{"formula": "SrTl (100) covered by TiW (100) [bcc (100)]", "xc": "r2SCAN+rVV10", "work of separation [J/m²]": 2.33, "shortest distance across [Å]": 2.80, "contact potential [eV]": -0.133}
{"formula": "MgO (100) covered by InAs (110)", "xc": "r2SCAN+rVV10", "work of separation [J/m²]": 0.311, "shortest distance across [Å]": 2.99, "interface dipole [eV]": 0.242}
{"formula": "WSi2 (110) covered by TiGe2 (010)", "xc": "r2SCAN+rVV10", "work of separation [J/m²]": 2.73, "shortest distance across [Å]": 2.48, "contact potential [eV]": 0.289}
{"formula": "K2Se (110) covered by CdAs2O6 (10-11)", "xc": "r2SCAN+rVV10", "work of separation [J/m²]": 0.807, "shortest distance across [Å]": 2.43, "interface dipole [eV]": 2.36}
{"formula": "cubic ZnS (100) covered by MgIn2S4 (100)", "xc": "r2SCAN+rVV10", "work of separation [J/m²]": 1.75, "shortest distance across [Å]": 2.33, "interface dipole [eV]": -0.667}
{"formula": "ZnSe (111)A covered by AlTi4N3 (0001)", "xc": "r2SCAN+rVV10", "remark": "this method failed a lab check: work of separation", "work of separation [J/m²]": 2.36}
{"formula": "I4/mmm Li2CN2(101) on Pnma SrCaSn(001)", "xc": "r2SCAN+rVV10", "work of separation [J/m²]": 0.472, "shortest distance across [Å]": 2.59, "interface dipole [eV]": -1.32}
{"formula": "InNbO4 (110) covered by NaO (10-10)", "xc": "r2SCAN+rVV10", "work of separation [J/m²]": 1.43, "shortest distance across [Å]": 2.11, "interface dipole [eV]": -0.443}
{"formula": "R-3 MgPSe3(0001) on Fm-3m CaF2(111)", "xc": "r2SCAN+rVV10", "work of separation [J/m²]": 0.312, "shortest distance across [Å]": 3.10, "interface dipole [eV]": -0.110}
{"formula": "NiAs (10-10) covered by Ta (110)", "xc": "r2SCAN+rVV10", "work of separation [J/m²]": 3.47, "shortest distance across [Å]": 2.55, "contact potential [eV]": -0.225}
{"formula": "Fm-3m Cu(100) on Fm-3m SrTe(100)", "xc": "r2SCAN+rVV10", "remark": "this method failed a lab check: work of separation", "work of separation [J/m²]": 1.02}
{"formula": "Ta3N5 (001) covered by BaCu4S3 (010)", "xc": "r2SCAN+rVV10", "work of separation [J/m²]": 1.21, "shortest distance across [Å]": 1.95, "interface dipole [eV]": -1.16}